First-principles data

ilmenite-type lithium niobate in R-3, no. 148, Sn incorporated on the Li sublattice, 1-in-8 replacement / r2SCAN meta-GGA / calculated widest gap in the density of states around EF 2.216 eV / calculated HOMO-LUMO gap 0.377 eV; vs experimental value: undoped LiNbO3 (trigonal, R3c): band gap 4.0 eV